First-principles data

According to r2SCAN+rVV10, Ag2HgGeTe2Se2 (space group No. 42) has a colour parameter L* of 60, an a* (CIELAB colour) of 6, a CIE 1976 b* coordinate of -1 and a chroma C* of 6. According to DFT-r2SCAN, La4ScGa5 (space group No. 123) has a colour parameter L* of 83, an a* (CIELAB colour) of -1, a CIE 1976 b* coordinate of 1 and a chroma C* of 2. At the DFT-r2SCAN level, Ba2AuIn (space group P4/mmm) shows a colour parameter L* of 78, an a* (CIELAB colour) of -2, a CIE 1976 b* coordinate of 3 and a chroma C* of 4. According to DFT-r2SCAN, Y4Ni3Ag (space group No. 25) has a colour parameter L* of 80, an a* (CIELAB colour) of -1, a CIE 1976 b* coordinate of 3 and a chroma C* of 3. According to DFT-r2SCAN, LuFe4Al8 (space group No. 139) has a colour parameter L* of 75, an a* (CIELAB colour) of 4, a CIE 1976 b* coordinate of 1 and a chroma C* of 4. According to DFT-r2SCAN, Y6PN2S2 (space group No. 12) has a colour parameter L* of 62, an a* (CIELAB colour) of 11, a CIE 1976 b* coordinate of 12 and a chroma C* of 16. At the DFT-r2SCAN level, elemental rubidium (space group No. 70) shows a colour parameter L* of 93, an a* (CIELAB colour) of -2, a CIE 1976 b* coordinate of 9 and a chroma C* of 9. According to DFT-r2SCAN, La3Ir2PdSn3 (space group P-62m) has a colour parameter L* of 76, an a* (CIELAB colour) of 1, a CIE 1976 b* coordinate of 1 and a chroma C* of 1.